With RPBE, we obtain for tantalum diffusion along the (20-21)[1-210] symmetric tilt grain boundary in hexagonal close-packed ruthenium (remark: the same calculation in r2SCAN missed its lab check) a migration barrier of the pair of substitutional Ta and a vacancy on Ru sites (along [1-210]) of 1.90 eV and a migration barrier of the pair of substitutional Ta and a vacancy on Ru sites (along [10-1-4]) of 2.99 eV.